Simulation summary

1. Na2MgF4 in #139: PBE average electron effective mass 0.57 m_0
2. Sr4AuInN2 in #38, +2.4% [100] uniaxial strain: PBEsol theoretical bandgap energy 0.00 eV
3. Pb2AsTaO6 in #38, +1% [001] uniaxial strain: PBEsol theoretical bandgap energy 0.76 eV
4. LiSn2B4 in #38, keeping the LiSn2C4 lattice: rev-vdW-DF2 mean distance to the closest neighbouring atom 1.924 Å, average distance from the B site to its 2 nearest neighbors 1.582 Å
5. hafnium oxide in #12: PBE heat of formation -3.50 eV/atom; vs measured: HfO2 (phase not stated): formation enthalpy = -271 kcal/mol (298 K)
6. RuW2NbO8 in Cmmm: PBEsol distance from Ru to its farthest first-shell neighbor 2.046 Å
7. TaNbN2 in #187, under 6 GPa: MACE-MPA-0 (machine-learned potential) cell volume per atom 10.8 Å³/atom
8. Cu2CoSiO4 in #31: PBE+U largest local magnetic moment (spin contribution) 2.670 μ_B
9. BST50 in #225: rigid-ion Morse (force field) cell volume per atom 12.5 Å³/atom
10. HfMo2Si2 in #139: PBE cell volume per atom 16.4 Å³/atom
11. Li2Pt5Zn5 in #35, -1.5% biaxial strain parallel to (001): PBEsol a-axis lattice constant 5.259 Å, lattice parameter b 8.371 Å, c-axis length 8.784 Å, calculated density 11.30 g/cm^3, mean distance to the closest neighbouring atom 2.533 Å, shortest Pt nearest-neighbour distance 2.477 Å
12. Gd2AuGeSi2 in Fmmm: PBE+U largest local magnetic moment (spin contribution) 6.930 μ_B
13. GeSiN2O in #9, +1% [010] uniaxial strain: PBEsol theoretical bandgap energy 3.79 eV
14. InAuAlAs3 in #8: r2SCAN calculated density 6.217 g/cm^3, mean distance to the closest neighbouring atom 2.495 Å, a-axis lattice constant 13.92 Å, lattice parameter b 4.155 Å, c-axis length 5.653 Å, β (conventional cell) 113.0 degrees
15. InBNP in #156: PBE cell volume per atom 14.1 Å³/atom
16. ZnCdGaAl3O8 in #160, +0.75% biaxial strain parallel to (0001): HSE06@PBE theoretical bandgap energy 4.52 eV